Computed values

Compound, Symmetry, Method, Remark, Pugh's ductility index (B/G), Compressional wave velocity [km s⁻¹], v_t [km s⁻¹], Average acoustic velocity [km s⁻¹], Debye temperature T_D [K], Amorphous limit of the lattice thermal conductivity [W m-1 K-1]
Ba5PdAu4, P4/mmm, r2SCAN, "metallic, and in good metals electrons carry most of the heat", 2.59, 2.57, 1.30, 1.46, 138, 0.29
La2RuAgZn, P21/m, r2SCAN, "metallic, and in good metals electrons carry most of the heat", 4.39, 3.00, 1.25, 1.42, 146, 0.37
SrMg2Ni9, R-3m, r2SCAN, "metallic, and in good metals electrons carry most of the heat", 2.07, 5.59, 3.03, 3.38, 424, 1.1
La-Pt-In-Ga compound La2Pt3InGa4, #115, r2SCAN, "metallic, and in good metals electrons carry most of the heat", 3.49, 3.91, 1.78, 2.01, 219, 0.56
Ti-Co-Pd compound Ti5CoPd4, #25, r2SCAN, "metallic, and in good metals electrons carry most of the heat", 3.03, 5.34, 2.56, 2.88, 346, 0.95
Sc3PSe2, #71, r2SCAN, "metallic, and in good metals electrons carry most of the heat", 1.55, 6.07, 3.57, 3.96, 435, 1.0
ordered Hg0.5Zn0.5S, #122, r2SCAN, -, 2.87, 4.05, 1.97, 2.22, 234, 0.56
tungsten rhodium antimonide (WRh6Sb), #123, r2SCAN, "metallic, and in good metals electrons carry most of the heat", 1.91, 5.74, 3.19, 3.55, 432, 1.1
Mg4IrZn2, R-3m, r2SCAN, "metallic, and in good metals electrons carry most of the heat", 1.61, 4.70, 2.74, 3.04, 346, 0.83
Nb-Ag-Zn compound NbAgZn6, #123, r2SCAN, "metallic, and in good metals electrons carry most of the heat", 2.61, 4.60, 2.32, 2.60, 314, 0.85
barium iron niobium oxide (Ba3Fe2NbO9), #164, r²SCAN+U, "metallic, and in good metals electrons carry most of the heat", 1.87, 6.49, 3.62, 4.03, 510, 1.4
Nb-Mo compound Nb11Mo, #65, r2SCAN, "metallic, and in good metals electrons carry most of the heat", 8.83, 4.89, 1.53, 1.75, 199, 0.65
copper zirconium sulfide (CuZr5S10), #1, r2SCAN, "metallic, and in good metals electrons carry most of the heat", 1.61, 4.46, 2.60, 2.88, 306, 0.68
PdPtB, Pmn21, r2SCAN, "metallic, and in good metals electrons carry most of the heat", 3.93, 4.52, 1.97, 2.23, 282, 0.85
CuRhSnSe4, Imma, r2SCAN, -, 2.09, 4.45, 2.40, 2.68, 286, 0.66
V-Pd-Pt compound V5Pd4Pt, #123, r2SCAN, "metallic, and in good metals electrons carry most of the heat", 2.08, 5.25, 2.84, 3.17, 390, 1.0